Computed values

compound	case	method	remark	lg(k_rev/s⁻¹), T = 250 °C
bare W(110)	reaction HfCp(NMe2)3 → C11H22HfN3* + H* (by C-H scission; HfCp(NMe2)3 = (cyclopentadienyl)tris(dimethylamido)hafnium) at a full inhibitor layer of benzenethiol (bound by PhSH → C6H5* + S* + ½ H2; 2.0 per nm²), 1.48 nm² cell, gas at 10 Pa	transition-state theory on r²SCAN+rVV10	not checked against measurements; a product has no bond to the surface, and might desorb; with estimated vibrations	10.1